Zn2Au2Ca3Sb4 [P-3m1]
functional: PET-MAD-S 1.6 (machine-learned potential)
remark: without LO-TO splitting
top zone-centre optical mode: 185 cm⁻¹

PtZr4Si4 [C2/m]
functional: PET-OMat-S (machine-learned potential)
remark: without LO-TO splitting
top zone-centre optical mode: 413 cm⁻¹